DFT results

- gallium nitride (GaN), substitutional Co impurity at the Ga site (CoGa), charge -1, spin 3/2, about C3v symmetry, nucleus: Ga with 4 N at 1.94 to 1.95 Å, 5.17 Å from the atom with the most spin: HSE06 nuclear quadrupole coupling constant (NQCC) of gallium-69 -1.78 MHz, asymmetry of the EFG tensor 0.00, spin density integrated over the atom's Voronoi cell 0.001 electrons